According to r²SCAN, EuMo6S8 [R-3] has a formation energy of -1.06 eV per atom.

At the r²SCAN level, Ta6CN2 [#162] shows a formation energy of -0.91 eV per atom.

According to r²SCAN, MoTiS [#129] has a formation energy of -0.99 eV per atom.

Measurements on YF3 (orthorhombic, Pnma) find a formation enthalpy of -410.7 kcal/mol (298 K). According to r²SCAN, yttrium fluoride [#194] has a formation energy of -4.42 eV per atom.

According to r²SCAN, beta-cadmium uranate has a formation energy of -2.66 eV per atom.